Simulation summary

## LaRhCu in Imma
Meep, on r2SCAN results
wire-grid extinction ratio (ER) at λ = 365 nm: 33.4 dB
TM transmittance of the wire-grid polarizer at 365 nm: 66 %

## HfAu in P4/mmm, no. 123
Meep, on r2SCAN results
wire-grid extinction ratio (ER) at λ = 365 nm: 17.1 dB
TM transmittance of the wire-grid polarizer at 365 nm: 68 %

## Cu3Zr3Te8 in R-3m, no. 166
Meep, on r2SCAN results
wire-grid extinction ratio (ER) at λ = 365 nm: 16.9 dB
TM transmittance of the wire-grid polarizer at 365 nm: 71 %

## SrPd2Cd9 in I4_1/amd, no. 141
Meep, on r2SCAN results
wire-grid extinction ratio (ER) at λ = 365 nm: 21.5 dB
TM transmittance of the wire-grid polarizer at 365 nm: 67 %

## La7Ni3 in P6_3mc, no. 186, gap: HSE06, wavelength: 365, period: 100, width: 30, height: 150
Meep, on PBEsol results
wire-grid extinction ratio (ER) at λ = 365 nm: 27.4 dB
TM transmittance of the wire-grid polarizer at 365 nm: 69 %

## Sc6As5Te in P6_3/mmc, no. 194
Meep, on r2SCAN results
wire-grid extinction ratio (ER) at λ = 365 nm: 27.7 dB
TM transmittance of the wire-grid polarizer at 365 nm: 65 %

## GdAg2In in Fm-3m
Meep, on r2SCAN results
wire-grid extinction ratio (ER) at λ = 365 nm: 26.5 dB
TM transmittance of the wire-grid polarizer at 365 nm: 66 %

## Ti6ON2 in Pnnm, no. 58
Meep, on r2SCAN results
wire-grid extinction ratio (ER) at λ = 365 nm: 25.2 dB
TM transmittance of the wire-grid polarizer at 365 nm: 65 %

## Bi6NbO12 in R-3, gap: HSE06, wavelength: 365, period: 100, width: 30, height: 150
Meep, on PBEsol results
wire-grid extinction ratio (ER) at λ = 365 nm: 14.7 dB
TM transmittance of the wire-grid polarizer at 365 nm: 75 %

## PtInGe in P4/nmm, no. 129
Meep, on r2SCAN results
wire-grid extinction ratio (ER) at λ = 365 nm: 24.0 dB
TM transmittance of the wire-grid polarizer at 365 nm: 65 %

## Ta2VSe6 in P-31m, no. 162, gap: HSE06, wavelength: 365, period: 100, width: 30, height: 150
Meep, on r2SCAN+rVV10 results
wire-grid extinction ratio (ER) at λ = 365 nm: 14.7 dB
TM transmittance of the wire-grid polarizer at 365 nm: 73 %

## YPt4Ga6 in P-6m2
Meep, on r2SCAN results
wire-grid extinction ratio (ER) at λ = 365 nm: 24.1 dB
TM transmittance of the wire-grid polarizer at 365 nm: 65 %